Calculated properties

* rhombohedral LaFeS3 (space group R3m): PBE a-axis length 6.458 Å, lattice parameter c 8.372 Å, crystal density 4.793 g/cm³, mean nearest-neighbour distance 2.395 Å, shortest Fe–neighbor distance in the first coordination shell 2.245 Å, maximum distance from Fe to its first-shell neighbors 2.437 Å
* trigonal ordered Mg0.25Cd0.75O (space group P3m1): HSE06@PBE calculated minimum direct energy gap 1.443 eV
* GeSi5C5Sn (space group R3): MS2 hole effective mass (harmonic mean over directions) 0.607 m_e
* monoclinic Sc2SnSiO7 (space group Cm): rigid-ion Morse (force field) (remark: doubtful: it relaxed to a cell whose proportions differ from the given one's by over 8%; without LO-TO splitting) highest phonon wavenumber at q = 0 (without LO–TO splitting) 953 cm⁻¹
* BSb, sheet: revPBE+D3(BJ) EA 4.18 eV
* hexagonal Ta5N6 (space group P63/mcm), (10-10)-plane biaxial strain: +4.5%: MACE-MPA-0 (machine-learned potential) strain-induced change in total energy 75.64 meV per atom, average in-plane stress (σxx + σyy)/2 (tensile > 0) 22.87 GPa
* monoclinic Ag5NiSn2 (space group Pm), (100)-plane biaxial strain: +2.4%: PET-OMat-S (machine-learned potential) strain-induced change in total energy 6.106 meV per atom, average in-plane stress (σxx + σyy)/2 (tensile > 0) 2.213 GPa
* MoSeTe, sheet, +1.2% biaxial strain in its plane: PBEsol mean nearest-neighbour distance 2.594 Å, separation of the outermost nuclei along the surface normal 3.443 Å, shortest Se–neighbor distance in the first coordination shell 2.540 Å, maximum distance from Se to its first-shell neighbors 2.540 Å
* cubic K2TlIn (space group F-43m), under uniaxial strain of -0.8% in the [110] direction: PBE crystal density 4.798 g/cm³, mean nearest-neighbour distance 3.530 Å, shortest K–neighbor distance in the first coordination shell 3.540 Å, maximum distance from K to its first-shell neighbors 3.556 Å, mean transverse normal strain 0.321 %
* trigonal TaSi5C6 (space group P3m1): LDA crystal density 5.022 g/cm³, mean nearest-neighbour distance 1.899 Å, a-axis length 3.110 Å, lattice parameter c 15.53 Å, mean distance d_avg of the 4 nearest atoms from the Ta site 2.049 Å
* trigonal BeZnS2 (space group P3m1): HSE06@PBE calculated minimum direct energy gap 4.281 eV
* triclinic Na6MnV2F18 (space group P1): PBE+U volume 14.0 A^3/atom
* orthorhombic ordered Sn0.5Si0.5O2 (space group Cmmm), (010)-plane biaxial strain: -1.2%: GW (G0W0 from PBE) calculated minimum direct energy gap 4.583 eV
* rhombohedral SnSi5C6 (space group R3): PBE+D3(BJ) hole effective mass (harmonic mean over directions) 0.661 m_e
* trigonal PtCuAl3 (space group P3m1): EAM (force field) (remark: doubtful: it relaxed to a cell whose proportions differ from the given one's by over 8%) modulus of rigidity (Hill average) 12.62 GPa, Hill-averaged Young's modulus 36.11 GPa, elastic stiffness constant C11 108.7 GPa, elastic stiffness constant C12 99.81 GPa, elastic stiffness constant C13 59.97 GPa, elastic stiffness constant C33 129.9 GPa
* hexagonal Mg2PtPb (space group P63/mmc): PBEsol a-axis length 4.726 Å, lattice parameter c 8.427 Å, crystal density 9.185 g/cm³, mean nearest-neighbour distance 2.727 Å, shortest Mg–neighbor distance in the first coordination shell 2.726 Å, maximum distance from Mg to its first-shell neighbors 3.108 Å
* trigonal Hf3W3Zr2C4 (space group P3m1): PBE density of states within about 0.4 eV of the Fermi energy 0.645 states/eV per atom
* InGaS2, sheet: PBE0@PBE calculated minimum direct energy gap 3.686 eV
* Au5Ag2 (space group R-3m): PET-OMAD-S (machine-learned potential) modulus of rigidity (Hill average) 26.77 GPa, Hill-averaged Young's modulus 75.70 GPa, elastic stiffness constant C11 191.6 GPa, elastic stiffness constant C12 132.6 GPa, elastic stiffness constant C13 119.1 GPa, elastic stiffness constant C33 197.3 GPa
* hexagonal TiN (space group P63/mmc), under uniaxial strain of -1% in the [11-20] direction: GFN1-xTB (tight binding) strain-induced change in total energy 1.002 meV per atom, uniaxial stress (tension positive) -3.549 GPa
* ZrSnSSe3, sheet, uniaxially strained by +3.6% along a shortest lattice vector: MACE-MPA-0 (machine-learned potential) strain-induced change in total energy 8.494 meV per atom, in-plane uniaxial stress (+ tensile, − compressive) 1.708 N/m
* orthorhombic SrAg2Hg (space group Cmcm), uniaxial strain ∥ [001]: +3.6%, transverse dimensions constant: PBE mean nearest-neighbour distance 3.017 Å, shortest Sr–neighbor distance in the first coordination shell 3.324 Å, maximum distance from Sr to its first-shell neighbors 4.269 Å
* orthorhombic Ga2Al2P3As (space group Amm2): revPBE+D3(BJ) calculated bandgap energy 1.50 eV
* GeSiC2 (space group P3m1): r²SCAN static εr 10.2